Computed values

N_O defect near the interface between amorphous SiO₂ and the amorphous InGaZnO₄ beneath it, within non-crystalline SiO₂, 1.3 Å from interface no. 1 by r2SCAN (remark: one site in one model; shallow levels aren't counted) -> stable charge with the Fermi level at the VBM of amorphous InGaZnO4 0.00 e, stable charge with the Fermi level at the CBM of amorphous InGaZnO4 -1 e